DFT results

- amorphous indium gallium zinc oxide with an atomic ratio of In:Ga:Zn = 1:3:6, O atom (bonded to 1 Ga and 2 Zn; to 1 Ga and 3 Zn without the defect; 2.72 Å from the defect) at an O vacancy holding one H (charge -1; as H on metal; the missing O was bonded to 1 Ga and 3 Zn; nearest metals Zn at 1.7 Å, Ga at 1.8 Å, Zn at 2.1 Å, Zn at 2.1 Å and Ga at 3.4 Å): r²SCAN (remark: such values missed their lab check; a learned potential made the glass; it may ionize in a larger cell; metals trap two of the electrons, and in HSE06 such forms are almost never as stable as charge +1; the sign means little, as η is near 1) ¹⁷O quadrupole coupling constant (C_Q) -2.55 MHz, electric-field-gradient (EFG) asymmetry η 0.96
- amorphous In-Zn oxide (In:Zn = 1:1), O atom (bonded to 3 In and 1 Zn; 3.22 Å from the defect) at an O vacancy with one H 2.3 Å away (charge -1; as H on metal; the missing O was bonded to 1 In and 3 Zn; the metals nearest to the vacant site are In at 1.5 Å, Zn at 1.7 Å, Zn at 1.9 Å, Zn at 2.4 Å and Zn at 3.4 Å): LAK on r2SCAN geometries (remark: such values missed their lab check; a learned potential made the glass; it may ionize in a larger cell; metals trap two of the electrons, and in HSE06 such forms are almost never as stable as charge +1) ¹⁷O quadrupole coupling constant (C_Q) 2.49 MHz
- aqueous cleavage of the Si-O bond of Si(OH)2-O in the ring Si(OH)2O(SiH2O)3 (a cluster model of SiO2) by HF2⁻ with NH4⁺, associative mechanism, 3 additional explicit waters, preformed etchant complex at 1 mol/L: ωB97M-V/C-PCM//B3LYP-D4 (remark: this method missed its lab check; the change with temperature is unreliable) log10(k$_{Eyring}$/s⁻¹) per bond at 80 °C with 1 mol/L pre-associated etchant 4.4
- SiH(CH3)3 adsorbed on Ru(0001) precovered with 3.1 Me-amd per nm², 1.59 nm² cell, Me-amd: N,N'-dimethylacetamidinate: r2SCAN+rVV10//rev-vdW-DF2 (remark: the same calculation in rev-vdW-DF2 missed its lab check on clean surfaces) E$_{ads}$ (negative if bound) -0.42 eV
- monoclinic zirconia, substitutional Ga on the Zr site next to substitutional Sr on the Zr site, in the q = -3 charge state: r²SCAN (remark: such values missed their lab check, which had only other elements) initial-state shift in Zr 3d core-electron binding energy (ΔCEBE) from its perfect-crystal value, for a single atom 2.9 Å from the defect center -0.90 eV, initial-state shift in Zr 3d core-electron binding energy (ΔCEBE) from its perfect-crystal value, for a single atom 3.0 Å from the defect center -0.57 eV
- amorphous InGaZnO4 with 6.9 OH per nm², C atom (in C5HF6O2; bonded to 3 F and C; one of 2 alike) of reacted hexafluoroacetylacetone (enol) (split into C5HF6O2 (on Ga) and H (on O)), coverage 0.86 per nm²: r2SCAN ΔSCF on r2SCAN+rVV10 geometries (remark: not checked against measurements; one small patch, and a learned potential made the glass; the surface is metastable, as it has a lower form; other products may be lower; less sure, as electrons probably drifted into a level that the hole pulls down) C 1s BE shift relative to the free Hhfac molecule (C bonded to 3 F and C), 2-atom average -1.38 eV, final-state (screening) part of the C 1s shift (relative to C bonded to 3 F and C in gaseous Hhfac, a mean over 2 such atoms) -0.97 eV
- bare GaAs(110), reaction GeH4(g) → GeH3* + H* (dissociative adsorption; GeH3 goes to the Ga atom and H to the As atom) at two bonded surface atoms (bare Ga and bare As), surface cell area 1.35 nm²: RPBE//r2SCAN+rVV10 (remark: not checked against measurements) binding energy before reaction (negative if bound) 0.13 eV, energy of the product relative to the separated reactants 0.54 eV, energy of reaction from isolated reactants to product, at the best site identified -0.02 eV
- B absorbed interstitially just under the Si-terminated ZrSi$_2$(021) surface, cell axes with c < a < b, B density 1.6 nm⁻², best site from 0 to 2.58 Å into the slab: RPBE on rescaled rev-vdW-DF2 geometries (remark: the same calculation in rev-vdW-DF2 missed its lab check on pure metals; metastable, as a structure with a displaced host atom lies lower) boron absorption energy (gas reference: BH$_3$ minus 3/2 H$_2$, negative for exothermic uptake) 0.35 eV, ΔE vs. B(ads) 0.88 eV